Simulation summary

Task: estimate the SCAN result for LaO6PbSb (P312, trigonal) (+2% equibiaxial strain in (11-20)).
Answer: energy relative to the unstrained cell 5.690 meV/atom and mean in-plane stress, positive in tension 3.186 GPa

Task: estimate the PET-OMat-S (machine-learned potential) result for sphalerite-type cadmium(II) telluride (+4.5% uniaxial deformation along [110], cell otherwise fixed).
Answer: energy relative to the unstrained cell 12.24 meV/atom and uniaxial stress, positive in tension 2.333 GPa

Q: What does SCAN give for chalcopyrite ZnGeP2 (I-42d) (-1.5% biaxial strain in the (001) plane, other dimensions held)?
A: The energy relative to the unstrained cell is 5.913 meV/atom and the mean in-plane stress, positive in tension is -3.147 GPa.

Task: estimate the MACE-MPA-0 (machine-learned potential) result for Be2N3P (Cmc2_1, orthorhombic) (+1.5% uniaxial deformation along [001], cell otherwise fixed).
Answer: energy relative to the unstrained cell 2.974 meV/atom and uniaxial stress, positive in tension 7.941 GPa

Q: What does r2SCAN+D3(BJ) give for SrO2 (Cmcm) (-1% biaxial strain in the (001) plane)?
A: The energy relative to the unstrained cell is 1.622 meV/atom and the mean in-plane stress, positive in tension is -1.563 GPa.

Task: estimate the r²SCAN result for BaLaNO (R3m, rhombohedral) (+0.5% equibiaxial strain in (10-10)).
Answer: energy relative to the unstrained cell 0.301 meV/atom and mean in-plane stress, positive in tension 0.517 GPa

Q: What does r2SCAN+rVV10 give for Mg2Pb3S5 (R-3m) (-2% uniaxial strain along [1-100])?
A: The energy relative to the unstrained cell is 2.072 meV/atom and the uniaxial stress, positive in tension is -1.464 GPa.

Q: What does r²SCAN give for sodium lutetium sulfide (R-3m, rhombohedral) (+3% equibiaxial strain in (0001))?
A: The energy relative to the unstrained cell is 15.61 meV/atom and the mean in-plane stress, positive in tension is 3.713 GPa.

Q: What does PET-OMAD-S (machine-learned potential) give for Pt2Mo-type MoNi2 (Immm) (-3% biaxial strain in the (001) plane)?
A: The energy relative to the unstrained cell is 32.17 meV/atom and the mean in-plane stress, positive in tension is -14.39 GPa.

Task: estimate the r²SCAN result for GaInN4Sc2 (Amm2, orthorhombic) (uniaxial strain ε = -1.2% along [100]).
Answer: energy relative to the unstrained cell 1.119 meV/atom and uniaxial stress, positive in tension -2.051 GPa

Task: estimate the r2SCAN+D3(BJ)-ATM result for CaSiTeO6 (P-6c2) (+4.5% uniaxial strain along [0001]).
Answer: energy relative to the unstrained cell 11.12 meV/atom and uniaxial stress, positive in tension 6.528 GPa

Task: estimate the r2SCAN-L result for MgLaCu2 (Fm-3m) (+3.6% biaxial strain in the (111) plane) (remark: doubtful).
Answer: energy relative to the unstrained cell 5.525 meV/atom

Task: estimate the PET-OMAD-S (machine-learned potential) result for Ga4O8Si (C2/m, monoclinic) (+4.5% equibiaxial strain in (001), other strain components zero).
Answer: energy relative to the unstrained cell 49.57 meV/atom and mean in-plane stress, positive in tension 15.38 GPa

Q: What does PET-OMat-S (machine-learned potential) give for F6FeLi (R-3, rhombohedral) (+5.4% [0001]/[11-20] shear strain)?
A: The energy relative to the unstrained cell is 2.094 meV/atom and the shear stress is 1.022 GPa.

Task: estimate the PET-OMat-S (machine-learned potential) result for ScNbMoGa (P4mm) (-0.5% biaxial strain in the (110) plane).
Answer: energy relative to the unstrained cell 0.576 meV/atom and mean in-plane stress, positive in tension -1.071 GPa

Task: estimate the PET-OMat-S+D3(BJ) (machine-learned potential) result for AlNaSe2 (C2/c, monoclinic) (+1.6% equibiaxial strain in (001), other strain components zero) (remark: doubtful: it relaxed to a cell whose proportions differ from the given one's by over 8%).
Answer: energy relative to the unstrained cell 2.316 meV/atom and mean in-plane stress, positive in tension 0.928 GPa